DFT results

MgHg2Zn2Se5 (space group I-4m2) by HSEsol → calculated direct band gap 1.321 eV, harmonic average of the effective mass of holes over crystal directions 0.244 mₑ